Computed values

At the DFT (r2SCAN) level, hydrogen at an interstitial site in Al3FeMnSi in Amm2 (remark: may include the filling of a band) shows a binding energy of one added H atom of -0.87 eV.
At the DFT (r2SCAN) level, the (123) surface of Cu2MgSnSe4 in I-4 (remark: may be polar) shows a surface energy of 0.49 J/m².
At the DFT (r2SCAN) level, HfAlLaCaO6 in P2_1 shows a formation energy of -3.60 eV per atom.
At the r2SCAN+rVV10 level, K6Na6C28H9 in P3 shows a net magnetic moment of 0.00 μB per atom.
At the DFT (r2SCAN) level, a GaRhCoSc(100) slab in F-43m shows a work function of 3.95 eV.
According to r2SCAN0, scandium orthoaluminate perovskite in Pnma has an electronic permittivity of 3.70, a lowest optical vibration at Γ of 154 cm⁻¹ and a highest vibration at Γ, with the longitudinal shift of 846 cm⁻¹.
According to DFT (r2SCAN), Ni7Ge in Fm-3m has a largest atomic moment of 0.88 μB, a magnetisation of 0.51 T, a size of the spin polarisation at Fermi level of 68 % and a lead of parallel spins over the best other order of 33 meV per magnetic atom.
According to r2SCAN+U, TiFeSr2O6 in R-3m has a mass that the first step gives off as O2 of 1.4 %.
At the DFT (r2SCAN) level, ScGa3N4 in Cm shows a shear modulus of 80 GPa and a Young's modulus of 208 GPa.
At the DFT (r2SCAN) level, SnNi2 in P4/nmm shows a net magnetic moment of 0.00 μB per atom.
At the DFT (r2SCAN) level, CaMgCuH5 in Ama2 shows a theoretical least direct gap of 2.20 eV.
At the RPBE level, the (110) surface of Mn2TiN3 in I4/mmm (slab: large) shows an adsorption energy of H by RPBE of 0.24 eV.